Computed values

Co at the Σ3 (111)[1-10] symmetric tilt grain boundary (coherent twin) in fcc Cu (substituting for Cu, 6.02 solute atoms per nm²) was studied in DFT-LDA (remark: the solute's site lies off the boundary plane), where its magnetic moment at the Co solute site equals 1.12 μB.

Co at the symmetric tilt GB in hcp Ru with boundary plane (10-11) and tilt axis [1-210] (substituting for Ru, 2.53 solute atoms per nm²) was studied in DFT-LDA (remark: the functionals differ on the solute's moment), where its magnetic moment at the Co solute site equals 0.00 μB.